r²SCAN on HSE06 geometries predicts that La on Hf's site next to a vacancy of O in monoclinic HfO2 in P21/c (charge 0, spin 1/2, on the O site with 3 Hf at a mean 2.08 Å, about C1 symmetry) has a total spin population on the Hf atoms of 0.49 electrons, a total spin population on the La atoms of 0.20 electrons and a total spin population on the O atoms of 0.31 electrons. HSE06 gives interstitial N in HfZrO4 in Pc (polar orthorhombic phase, Hf and Zr in alternate (001) planes, charge -2, spin 1/2, about C1 symmetry) (remark: this charge is never the stable one) a total spin population on the Hf atoms of 0.05 electrons, a total spin population on the N atoms of 0.65 electrons, a total spin population on the O atoms of 0.30 electrons and a total spin population on the Zr atoms of 0.00 electrons.